First-principles data

compound; case; functional; remark; result
product complex of the gas-phase protolysis Ru(Me-amd)2(CO)2 + (CH3)2NNH2 → Ru(CH3N(CH3)NH)(Me-amd)(CO)2 + HMe-amd; "singlet; HMe-amd: N,N'-dimethylacetamidine, Me-amd: N,N'-dimethylacetamidinate"; ωB97X-D3(BJ); -; "H-N distance (bond that the reaction forms) 1.06 Å; H-N Mayer bond order (bond that the reaction forms) 0.84"
isolated slab with 8 metal-atom layers built from bulk ferroelectric Pca21 Hf0.5Zr0.5O2 in the (011) orientation; polar axis c, Hf and Zr in alternate planes, bare; HSE06 on r2SCAN+rVV10 geometries; not checked against measurements; energy of the crystal that it was cut from relative to the bulk monoclinic (P21/c) phase 66.5 meV per cation
amorphous multicomponent oxide with In, Ga and Zn cations in a mole ratio of 1:1:4; "O atom (bonded to 1 In, 1 Ga and 1 Zn; to 1 In, 1 Ga and 2 Zn without the defect; 2.10 Å from the defect) at an O vacancy with one H 3.8 Å away (charge -1; as H on metal; the missing O was bonded to 1 In, 1 Ga and 2 Zn; the metals nearest to the vacant site are Zn at 1.6 Å, In at 1.6 Å, Zn at 2.1 Å, Zn at 2.4 Å and Ga at 2.9 Å)"; HSE06 on r2SCAN geometries; "such values missed their lab check; a learned potential made the glass; it may ionize in a larger cell; metals trap two of the electrons, and in HSE06 such forms are almost never as stable as charge +1"; quadrupole coupling C_Q of ¹⁷O 3.63 MHz
reaction Ir(EtCp)(cod)* → Ir(EtCp)* + cod* on Ir(111) precovered with 5.6 CO per nm²; 1.61 nm² cell, cod: 1,5-cyclooctadiene; RPBE//rev-vdW-DF2; "the barrier may be too high, as the path starts above the reactants' lowest state; DFT didn't follow the whole path"; energy of the transition state relative to the gas-phase reactant 4.38 eV
amorphous multicomponent oxide with In, Ga and Zn cations in a mole ratio of 1:4:1; "Ga atom (bonded to 4 O; 3.47 Å from the defect) at an O vacancy (charge +2; the missing O was bonded to 2 Ga and 1 Zn; nearest metals Ga at 1.6 Å, Ga at 2.4 Å, Zn at 2.7 Å, Ga at 3.0 Å and Ga at 3.5 Å)"; LAK on r2SCAN geometries; "such values missed their lab check; a learned potential made the glass; includes a lasting rearrangement of the glass"; quadrupole coupling C_Q of ⁷¹Ga -15.6 MHz
protonolysis reaction Mo(OH)F5(g) + H2O(g) → Mo(OH)2F4(g) + HF(g); -; r2SCAN-D4//ωB97X-D3(BJ); the same calculation in ωB97M-V missed its lab check on transition metals' reaction enthalpies; reaction enthalpy at 298 K 14.4 kJ/mol
Ga dangling bond (two As and one O neighbours) near the interface of Al2O3 on Ga-terminated GaAs(001); 0.8 Å into the GaAs from interface 1, the upper cation-terminated (001) face of GaAs against Al2O3, total charge 0, reaction: Ga• + H2 → Ga-H + H; HSE06 hybrid DFT; "one path at one site in one model; not checked against measurements"; reaction energy from separated reactants to separated products 1.40 eV
α-cristobalite SiO2(101) at a hydroxyl coverage of 4.9 nm⁻² (one OH per silanol Si); "reaction O-SiMeCl2* + NH3 → O-SiMeCl(NH2)* + HCl (co-reactant's ligand exchange; following O-H* + SiMeCl3 → O-SiMeCl2* + HCl; the grafted Si is bonded to one O of the surface), 1.63 nm² cell"; RPBE//r2SCAN+rVV10; not checked against measurements; "adsorption energy before reaction (negative if bound) -0.40 eV; reaction energy (from the separated reactants to the separated products) 0.27 eV; reaction energy (from the separated reactants to the separated products, at the best site found) 0.23 eV; reaction energy (from the separated reactants to the adsorbed products, before desorption) 0.17 eV; desorption energy of the gaseous product 0.10 eV"
Mo((CH3)3CN)2(N(CH3)2)2* → Mo((CH3)3CN)2(CH3NCH2)(N(CH3)2)* + H* on Mo(321) with 5.4 CO/nm² preadsorbed; 1.67 nm² cell; rev-vdW-DF2; the barrier may be far too high, as the path may not begin at the reactant's lowest pose; "C-H distance in the transition state (breaking bond) 1.56 Å; magnitude of the transition state's imaginary frequency (rigid slab) 947 cm-1; net Bader charge on the adsorbate in the transition state -1.84 e; zero-point correction to the forward barrier -0.19 eV"
splitting of surface-bound NbF5 into adsorbed NbF4 and one fluorine adatom on the silicon-terminated (10-12) face of NbSi2 precovered with 9.8 hydrogen atoms per square nanometer; 1.53 nm² cell; optB88-vdW//rev-vdW-DF2; "the same calculation in rev-vdW-DF2 missed its lab check on clean surfaces' barriers; it may split as it lands; the layer rearranges into a higher form than its reference, and a lower one may exist"; activation barrier from the adsorbed reactant 0.47 eV
clean Al(111) surface after addition of 4.8 O/nm²; recoil ejection of O from the surface, kick along the outward normal to the O atom, which has 3 O-Al bonds to the surface and lies 0.01 Å below the highest atom, 0.83 nm² cell at 0 K; r2SCAN+rVV10 on r2SCAN geometries; "the same calculation in r2SCAN missed its lab check on differences between elements' cohesive energies; may be of another electronic state than r2SCAN's"; frozen-atom removal energy (to take neutral O far away with every atom frozen) 7.91 eV
amorphous multicomponent oxide with In, Ga and Zn cations in a mole ratio of 5:1:6; "Zn atom (bonded to 4 O; to 5 O without the defect; 3.08 Å from the defect) at an O vacancy holding two H (charge +2; as one H on metal and a hydroxyl; the missing O was bonded to 4 Zn; nearest metals Zn at 1.9 Å, Zn at 1.9 Å, Zn at 2.0 Å, Zn at 2.0 Å and Ga at 3.6 Å)"; HSE06 on r2SCAN geometries; "such values missed their lab check; a learned potential made the glass"; quadrupole coupling C_Q of ⁶⁷Zn 33.0 MHz